Simulation summary

BEEF-vdW on rev-vdW-DF2 geometries gives an ordered monolayer of the amine C12H27N (R-NH2 → RNH2*, R = dodecyl) on bare Mo(110) surface (remark: not checked against measurements; a small difference, which magnifies errors) a differential reaction energy per molecule from 3.58 to 4.09 molecules/nm² (negative = favorable) of 0.1 eV and a differential reaction energy per molecule from 4.09 to 4.77 molecules/nm² (negative = favorable) of -2.3 eV.
PBEsol gives Al_5 on TiN(111):O, with O in all sites of the next N layer (most stable configuration found, no reaction with the surface) (remark: the same calculation in r2SCAN+rVV10 missed its lab check; a larger cell may hold a lower, longer shape; an idealized termination) an energy gain per atom on clustering of isolated adatoms (positive if clustering is favourable) of -0.16 eV, a reaction energy for cluster(N) → cluster(N−1) + isolated adatom, all adsorbed of -0.49 eV, an E_form per atom (vs. bulk metal) of 0.24 eV, a mean adsorption energy per atom relative to free atoms (positive = exothermic) of 3.57 eV and a fragmentation energy, N → 3 + 2 atoms, both fragments adsorbed of -0.23 eV.
r2SCAN gives polar orthorhombic Hf₀.₅Zr₀.₅O₂ (space group 29) with cation-site Gd at 6.25% and compensating O vacancies on 1.56% of the O sublattice ((001)-oriented film at -2% biaxial strain, single Hf₁₅Zr₁₅Gd₂O₆₃ special quasirandom structure) (remark: not checked against measurements) a cell length a of 5.178 Å, a b of 4.969 Å and a unit-cell parameter c of 5.178 Å.
PBEsol ΔSCF on HSE06 geometries predicts that an O atom (bonded to 2 Si at 1.61 to 1.64 Å with an angle of 124°; 2.4 Å into the amorphous SiO2 from the SiO2/HfO2 interface nearest the channel's lower face) in a stack of HfO2/SiO2 on Si0.75Ge0.25(001) strained to Si (remark: atoms' shifts narrowly missed their lab check; one small model of the interface; the alloy is an ordered stand-in) has an O 1s CLS (ref. mean BE inside a-SiO₂ on the upper channel surface) of -0.23 eV, an initial-state part of ΔEB(O 1s) w.r.t. the mean EB of interior sites in the amorphous SiO₂ atop the channel of -0.26 eV and an O 1s CLS, final-state part (ref. mean line inside a-SiO₂ on top channel face) of 0.03 eV.
r2SCAN-D4//PBE0-D3(BJ) predicts that the gas-phase reaction In(hfac)3 + H2O → In(OH)(hfac)2 + Hhfac (hfac: hexafluoroacetylacetonato) (remark: not checked against measurements) has a reaction enthalpy ΔHr at T = 298 K of 101.6 kJ/mol.
ωB97X-D3(BJ) predicts that gaseous SnH2(py)⁻ (doublet, anion of: dihydrido(pyridine)tin) has a distance from the tin centre to a ligand hydrogen atom of 1.789 Å, a Sn–N interatomic distance of 2.177 Å, a H–Sn–H valence angle of 92 degrees and a H–Sn–N valence angle of 93 degrees.
r2SCAN gives an O atom (bonded to 1 In and 4 Zn; to 1 In and 3 Zn without the defect; 3.52 Å from the defect) at an O vacancy (charge +2; the missing O was bonded to 2 In, 1 Ga and 1 Zn; nearest metals In at 1.9 Å, Zn at 2.0 Å, Ga at 2.4 Å, In at 2.6 Å and Zn at 3.2 Å) in amorphous In-Ga-Zn oxide (In:Ga:Zn = 1:1:4) (remark: such values missed their lab check; a learned potential made the glass) a ¹⁷O NMR quadrupolar coupling parameter C_Q of -2.47 MHz and a ηQ of 0.80.
ωB97M-V/SMD//B3LYP-D4 with no outer waters gives the aqueous conversion of [B(H3SiO4)(OH)3]⁻ (tetrahedral, singlet, ligand bound by 1 O, protonated at O ×3) to [BO(H3SiO4)(OH)]⁻ (trigonal planar, singlet, ligand bound by 1 O, protonated at O ×3) (balanced by liquid water; ligand, in any protonation state: silicate) (remark: not checked against measurements) a standard Gibbs energy change (ΔG°, 25 °C) of 12.5 kJ/mol.
PBE0-D3(BJ)/SMD//B3LYP-D4 with no outer waters and a literature proton hydration energy gives the aqueous half-reaction [MoOF(OH)3]⁻ + H2O + e⁻ ⇌ [MoF(OH)5]²⁻ (remark: the same calculation in ωB97M-V/SMD missed its lab check; the method's mean absolute error on like measurements is 0.38 V) a standard reduction potential on the SHE scale of -1.65 V.
r2SCAN+rVV10 gives the etch step (*N)2(*NH)Si(NH2) + FNO(g) → (*N)2(*NH)SiF + NH2(NO)(g) (FNO replacing NH2) on β-Si₃N₄(0001) with a NH₂ coverage of 6.0 nm⁻² and a NH coverage of 6.0 nm⁻² (1.50 nm² surface cell) a silicon-fluorine distance in the transition-state geometry, for the bond that forms of 1.98 Å, a N-N distance at the transition state (a bond that the reaction forms) of 1.69 Å, an interatomic F-N distance in the activated complex (bond cleaved by the reaction) of 2.16 Å, an interatomic Si-N distance in the activated complex (bond cleaved by the reaction) of 1.87 Å and a lower bound on the imaginary frequency of the transition state of 88 cm^-1.
rev-vdW-DF2 with HSE06 band edges gives a Pt-on-W substitution in 2H-Se₂W (μi = μi(pure element) for every species) (remark: not checked against measurements) a defect formation energy with EF halfway between the VBM and CBM of 3.52 eV and a preferred defect charge q with the electron chemical potential at mid-gap of 0.00 e.
CCSD(T)//ωB97X-D3(BJ) predicts that the gas-phase conversion of RhH(CO)₄ to RhI(CO)₄ via protonolysis by HI with release of H₂ (remark: the same calculation in ωB97M-V missed its lab check on transition metals' reaction enthalpies) has an enthalpy change of the reaction at 298 K of -41.3 kJ/mol.
optB88-vdW//rev-vdW-DF2 gives the (001) surface of Ni2Si (space group Pnma) (outer planes as cut: Si/Ni/Ni/Si at depths of 0.0/0.4/1.2/1.6 Å, axes: 5.0 × 3.7 × 7.0 Å) (remark: not checked against measurements) a γ_surf (at mid-range chemical potentials) of 2.0 J m-2.
rev-vdW-DF2//r2SCAN+rVV10 predicts that hexafluorobutadiene adsorbed on Ge(100)-(2×1), with one H on each dimer atom (adsorbed as the whole molecule, 0.78 per square nanometre) (remark: not checked against measurements; at best metastable, as a reacted form is lower in r2SCAN+rVV10) has an energy of adsorption, negative when adsorption is favorable of -0.27 eV.
PBEsol gives the A step (close-packed, with a square microfacet) on the (111) surface of Al3Sc (L12 structure, unreconstructed, one layer high, from the vicinal (223) surface with terraces 11.6 Å wide, second lowest-energy edge termination in PBEsol at midway chemical potentials, whose least coordinated atom is Al with 7 neighbours, with 0.33 fewer Sc atoms per period than the crystal and its terraces would have) (remark: the same calculation in r2SCAN+rVV10 missed its lab check) a formation energy per step period at the center of the chemical potential range bounded by the pure elements of 783 meV, a step line energy at the midpoint of the chemical potential range bounded by the pure elements of 136.0 meV/Å, an aluminum-rich step-edge formation energy per repeat (μ_Al at its pure-element value) of 470 meV and a scandium-rich step-edge formation energy per repeat (μ_Sc at its pure-element value) of 1097 meV.
r2SCAN gives C substituting for Si at the coincidence interface of tetragonal WSi2(110) with Si-terminated 3C-SiC(111) (solute at its lowest-energy site, one per 0.71 nm², with SiC strained -1.7% and -2.5% to fit a 4:9 surface-cell match at 0.2° rotation) (remark: an idealized interface, with no sites tried inside the SiC; a lower, rearranged form isn't counted) a nearest Si neighbor distance of the C solute of 1.91 Å, a nearest W neighbor distance of the C solute of 2.24 Å, a Q_Bader(C solute) of -1.98 e, a local magnetic moment of the C solute from Hirshfeld analysis of 0.00 μB and a Voronoi volume of the C solute of 13.3 Å^3.